We ran r2SCAN on F_i diffusion in anatase (titania) (path: the lowest for long-range travel within one plane, charge +1) (remark: a rival form or path lies close; not checked against measurements) and found that its energy barrier to migration with the cell volume changed hydrostatically by -1.5% is 2.576 eV, its energy barrier to migration with the cell volume changed hydrostatically by +1.5% is 2.557 eV, its migration barrier Em (ε_biaxial = +2%, (001) plane) is 2.493 eV, its activation energy for migration in the most favorable orientation, uniaxially stressed along [100] to -1% strain is 2.579 eV and its activation energy for migration in the most favorable orientation, uniaxially stressed along [100] to +1% strain is 2.547 eV.
We ran r2SCAN on chromium on the gallium site in β-gallium(III) oxide (C2/m) (on the Ga site with 4 O neighbours at a mean 1.84 Å, net spin 1 μB at charge +2 and 2 μB at charge +1, in a metastable form at charge +1) (remark: such values missed their lab check) and found that its lattice relaxation energy in charge state +2, starting from the relaxed structure of charge state +1 is 0.94 eV, its Huang-Rhys parameter for charge state +2, from the relaxed geometry of charge state +1 is 18, its effective phonon frequency ħΩ for charge state +2 in the +2/+1 configuration coordinate diagram is 44 meV, its lattice relaxation energy in charge state +1, starting from the relaxed structure of charge state +2 is 1.06 eV, its Huang-Rhys parameter for charge state +1, from the relaxed geometry of charge state +2 is 20 and its effective phonon frequency ħΩ for charge state +1 in the +2/+1 configuration coordinate diagram is 46 meV.
When an isolated [0001] nanowire with a diameter of 0.79 nm, made of palladium silicide (P-62m) (12 atoms per repeat, as Pd8Si4) is calculated with RPBE on rescaled r2SCAN geometries (remark: this method missed its lab check on elements' work functions), the work function is 4.43 eV.
We ran HSE06 on a phosphorus–hydrogen defect pair (P_Si–H_i) in 4H-silicon carbide (P63mc) (on the quasi-cubic site of Si, net spin 0 μB at charge +2 and 1 μB at charge +1, in a metastable form at charge +1) (remark: one charge is never the lowest (negative U); it has rearranged away from the named sites; the pair isn't bound at some charges; one vibration describes it poorly; such values missed their lab check) and found that its Huang-Rhys parameter for charge state +2, from the relaxed geometry of charge state +1 is 14, its effective phonon frequency ħΩ for charge state +2 in the +2/+1 configuration coordinate diagram is 55 meV, its effective phonon frequency ħΩ for charge state +1 in the +2/+1 configuration coordinate diagram is 60 meV and its emission bandwidth at 0 K for hole capture by a center of charge +1 is 0.33 eV.
We ran r2SCAN on an In atom (neighbours O at 2.04, 2.06, 2.06, 2.13 and 2.64 Å; nearest metal Zn at 2.81 Å; 4.97 Å from the defect) at an O vacancy (charge +1; the missing O was bonded to 2 In and 1 Ga; nearest metals Ga at 1.8 Å, In at 2.5 Å, In at 2.5 Å, Zn at 2.9 Å and Ga at 3.0 Å) in amorphous In-Ga-Zn oxide (In:Ga:Zn = 2:3:1) (remark: not checked against measurements; a learned potential made the glass; it may ionize in a larger cell; this method's Ga and In couplings were 30 to 70% too small in two measured radicals; the isotropic part lacks core polarization; this form is never the stable one in HSE06) and found that its isotropic ¹¹⁵In HFCC is 306 MHz, its weakest principal hyperfine coupling to the indium-115 nucleus is 300 MHz, its principal hyperfine parameter Aii of ¹¹⁵In (second largest in magnitude) is 301 MHz and its ¹¹⁵In hyperfine coupling tensor principal component (largest in magnitude) is 316 MHz.
We ran PBE0-D3(BJ)/SMD//B3LYP-D4 on the aqueous cleavage of the Si-O bond of Si(CH3)3-OSiH3 (a cluster model of a low-k organosilicate) by water (helped by NH4⁺) (3 further explicit waters, etchant at 1 mol/L, direct path with no adduct) (remark: this method missed its lab check; the change with temperature is unreliable) and found that its log10 of the per-bond transition state theory rate in s⁻¹ at 80 °C in 1 M etchant is -6.5.
We ran PBEsol ΔSCF on r2SCAN+rVV10 geometries on a Si atom (in Cl2HSi; bonded to H and 2 Cl, and to O of the surface) of reacted SiHCl3 (split into Cl2HSi (on O) and Cl (on Mo)) on O(2×1)/Mo(110) with threefold-hollow adsorption at θ_O = 0.5 (coverage 0.89 per nm²) (remark: not checked against measurements; other products may be lower) and found that its Si 2p3/2 XPS chemical shift with respect to Si bound to H and 3 Cl in gas-phase SiHCl3, aligned to the vacuum level by adding the adsorbate-free surface's work function is -1.59 eV.
When interstitial Fe next to interstitial H in diamond cubic Si (Fd-3m) (charge +2, spin 3/2, about Cs symmetry, nucleus: Fe with 10 Si at 2.42 to 2.81 Å, part of the defect and with the most spin) is calculated with DD-PBE0 on HSE06 geometries, the net unpaired spin inside the atomic Voronoi polyhedron is 2.505 electrons.
When sulfur on the oxygen site in IGZO (P2/m) (with its cations ordered, on the O site with 3 In + 1 Zn neighbours at a mean 2.12 Å, net spin 0 μB at charge +4 and 1 μB at charge +3) is calculated with HSE06 (remark: it has rearranged away from the named sites; one charge is never the lowest (negative U); an unsure charge correction; from an extrapolated curve; such values missed their lab check), the lattice relaxation energy in charge state +3, starting from the relaxed structure of charge state +4 is 1.90 eV and the Huang-Rhys parameter for charge state +3, from the relaxed geometry of charge state +4 is 85.
We ran r2SCAN+rVV10 on ilmenite-structured CdSnO3 (stress-free) (remark: not checked against measurements; the ilmenite-type cell's phonons weren't tested) and found that its ΔE vs. perovskite is 9.9 meV per formula unit.
We ran HSE06 on a carbon interstitial defect in trigonal tellurium (P3121) (remark: a lower state may be missing; a charge may not be stable; this method missed its lab check) and found that its highest stable charge q is 2 e and its minimum stable charge q_min is -2 e.
When CH2* dissociation to CH* + H* at the (10-11) surface of ruthenium is calculated with rev-vdW-DF2, the length of the breaking C-H bond in the transition state is 1.45 Å, the rigid-slab imaginary frequency at the first-order saddle point, given as a positive number is 679 cm⁻¹, the net charge on the adsorbate at the saddle point (Bader partitioning) is -0.57 e and the ΔZPE‡ (forward) is -0.08 eV.
We ran B2GP-PLYP-D3(BJ)//ωB97X-D3(BJ) on the gas-phase dissociative electron attachment e⁻ + Mo(tBu)F5 → MoF5 + tBu⁻ (remark: not checked against measurements) and found that its 0 K thermochemical threshold energy is 1.22 eV.
We ran r2SCAN+rVV10 on one H2O molecule in SiOₓ (amorphous, x = 1.75, cell formula Si40O70) (at one cell's bottleneck, in a ring of 7 Si and 5 O atoms, centred 1.97 Å from the nearest atom of the undisturbed glass, closest contact H to O 2.16 Å, at the transition state) (remark: the glass is a bond-switching model) and found that its 7th largest harmonic wavenumber of the guest species with the host immobilized is 340 cm⁻¹ and its 8th largest harmonic wavenumber of the guest species with the host immobilized is 280 cm⁻¹.
We ran rev-vdW-DF2//r2SCAN+rVV10 on dicarbonyl(methylcyclopentadienyl)(nitrosyl)molybdenum adsorbed on a full inhibitor layer of bis(dimethylamino)dimethylsilane (bound by SiMe2(NMe2)2 + H* → SiC4H12N* + C2H7N; 1.8 per nm²) on OH-terminated amorphous Al2O3 (7.2 OH nm⁻²) (1.11 nm² cell) (remark: not checked against measurements; one patch of a glass that a learned potential made; the slab has a lower form) and found that its E_ads of the molecule (negative = bound) is -0.54 eV.
We ran scalar-relativistic Hartree-Fock on a free pair of neutral palladium and platinum atoms (lowest electronic state found, relative to the separate atoms) (remark: not checked against measurements; lacks spin-orbit coupling, which matters here) and found that its pair potential V(r) at r = 1.8 Å is 7.463 eV, its pair potential V(r) at r = 2 Å is 2.658 eV and its pair potential V(r) at r = 2.2 Å is 0.434 eV.
When the reactant complex of the gas-phase ligand exchange Nb((CH3)3CN)(N(CH3)2)3 + AlH3 → NbH((CH3)3CN)(N(CH3)2)2 + AlH2(N(CH3)2) (singlet) is calculated with r2SCAN-D4//ωB97X-D3(BJ) (remark: not checked against measurements), the H_rel (298 K, separated reactants as zero) is -166.2 kJ/mol.
When MoCl3* dissociation to MoCl2* + Cl* over the hexagonal MoSi2(10-11) surface with Si termination is calculated with harmonic transition-state theory on RPBE//rev-vdW-DF2 (remark: a bond is so stretched that an adsorbate may be little more than its pieces; no saddle, as the path falls straight to the products), the log10 of the reverse rate constant in s⁻¹ at 300 °C, per site at unit coverages is 5.8.
We ran PBEsol ΔSCF on r2SCAN+rVV10 geometries on an O atom (in a molecule with no bond to the surface; bonded to C; one of 6 alike) of intact adsorbed Mo(CO)6 on amorphous SiO2 with 4.1 OH per nm² (coverage 0.69 per nm²) (remark: not checked against measurements; one small patch, and a learned potential made the glass; the surface is metastable, as it has a lower form) and found that its core-level O 1s binding-energy shift (relative to O bonded to C in gaseous hexacarbonylmolybdenum) is -0.63 eV.
When an O atom (bonded to 3 In at 2.09 to 2.15 Å) in amorphous InGaO_x (In/Ga = 3/1) (defect-free, quenched sample 1) is calculated with HSE06 on r2SCAN geometries (remark: such values missed their lab check; a learned potential made the glass), the ¹⁷O QCC (C_Q) is 5.65 MHz.
We ran RPBE on H at the Cu(111)/C-terminated 3C-SiC(-1-1-1) coincidence interface (one solute atom per 0.72 nm², matched at 13:9 surface cells, rotated by 13.9°, SiC strained by -1.4% and -1.4%) (remark: not checked against measurements; an idealized interface, with no sites tried inside the SiC) and found that its E_seg at the most stable segregation site, relative to an interstitial site in bulk Cu (negative if bound) is -0.60 eV.
We ran ωB97M-V//r2SCAN+rVV10 on HfCl4 adsorbate on a bare m-ZrO2(001) slab (coverage 0.93 per nm², intact) (remark: not checked against measurements; partly dissociated, with a bond stretched by over 18%; the surface is metastable, as it has a lower form; a bond of the surface opens) and found that its ΔE_ads (negative means binding) is -4.61 eV.
When MoPt2-type Ni2V ((111) top surface, current in that plane and perpendicular to [1-10], single crystal with fully diffuse surfaces) is calculated with r2SCAN + a Boltzmann size-effect model (remark: not checked against measurements; its bulk resistivity comes from a calculation that missed its lab check), the resistivity of a 5 nm wide square wire at 295 K is 97.4 uOhm cm, the resistivity of a 10 nm wide square wire at 295 K is 68.5 uOhm cm and the resistivity of a 20 nm wide square wire at 295 K is 54.1 uOhm cm.
When an O atom (bonded to 2 In and 2 Zn; 3.23 Å from the defect) at an O vacancy (charge 0; the missing O was bonded to 3 In and 1 Zn; nearest metals In at 1.7 Å, In at 2.1 Å, Zn at 2.3 Å, In at 2.4 Å and Zn at 3.3 Å) in amorphous phase of In-Ga-Zn-O with 4:1:1 cation stoichiometry is calculated with r2SCAN (remark: such values missed their lab check; a learned potential made the glass; it may ionize in a larger cell), the ¹⁷O QCC (C_Q) is -2.23 MHz and the EFG asymmetry parameter η is 0.49.